Simulation summary

Task: estimate the DFT (r2SCAN) result for ordered Ag3Sn3.5Ge1.5P6 (space group R3, #146).
Answer: bulk modulus 62 GPa

Q: What does DFT (r2SCAN) give for TlAuLi (space group P63/mmc, #194)?
A: The bulk modulus is 54 GPa.

Task: estimate the DFT (r2SCAN) result for Al4Ga3AgTl2S12 (space group P1, #1).
Answer: bulk modulus 25 GPa

Q: What does DFT (r2SCAN) give for Ta2Ti2O9 (space group C2/m, #12)?
A: The bulk modulus is 129 GPa.

Task: estimate the r²SCAN+rVV10 result for InMgBaLiTe3 (space group R3m, #160).
Answer: bulk modulus 25 GPa

Task: estimate the DFT (PBEsol) result for AuLiGe (space group P63/mmc, #194).
Answer: bulk modulus 79 GPa

Q: What does r²SCAN+U give for Cs2RbFeF6 (space group Fm-3m)?
A: The bulk modulus is 38 GPa.

Task: estimate the DFT (r2SCAN) result for Al4Ga3Zn (space group P4/mmm, #123).
Answer: bulk modulus 78 GPa

Task: estimate the DFT (r2SCAN) result for Ga3Be2Co6Ti (space group Immm, #71).
Answer: bulk modulus 174 GPa

Q: What does DFT (r2SCAN) give for MoVSc2C4 (space group P-6m2, #187)?
A: The bulk modulus is 230 GPa.

Q: What does DFT (r2SCAN) give for SnMgP2 (space group P-4m2, #115)?
A: The bulk modulus is 64 GPa.

Q: What does DFT (r2SCAN) give for Ni2FeGd (space group P63/mmc, #194)?
A: The bulk modulus is 125 GPa.

Q: What does DFT (r2SCAN) give for GaNi9Co6 (space group P-6m2, #187)?
A: The bulk modulus is 213 GPa.

Q: What does r²SCAN+rVV10 give for half-Heusler BiPtLu (space group F-43m, #216)?
A: The bulk modulus is 108 GPa.

Q: What does DFT (r2SCAN) give for NbKO2 (space group P-6m2, #187)?
A: The bulk modulus is 153 GPa.

Q: What does DFT (r2SCAN) give for PdPt3Se4 (space group P42/m)?
A: The bulk modulus is 129 GPa.

Q: What does DFT (PBEsol) give for Nb2VGe2 (space group P4/mbm)?
A: The bulk modulus is 190 GPa.

Task: estimate the DFT (r2SCAN) result for ZnGa4ON4 (space group R3m).
Answer: bulk modulus 187 GPa

In the lab, AlN (hexagonal, P63mc) shows a bulk modulus of 207.9 GPa.
Task: estimate the DFT (r2SCAN) result for aluminum nitride (space group Pmn21, #31).
Answer: bulk modulus 205 GPa

Q: What does r²SCAN+U give for Al2VO4 (space group Imma)?
A: The bulk modulus is 216 GPa.

Task: estimate the DFT (r2SCAN) result for Rh5Ga3O12 (space group C2/c, #15).
Answer: bulk modulus 194 GPa

Q: What does DFT (r2SCAN) give for ordered Ge0.125Si0.875C (space group C2, #5)?
A: The bulk modulus is 223 GPa.

Q: What does r²SCAN+rVV10 give for Cs4SiTe4 (space group P-43n, #218)?
A: The bulk modulus is 15 GPa.

Q: What does DFT (r2SCAN) give for C14 Be2W?
A: The bulk modulus is 227 GPa.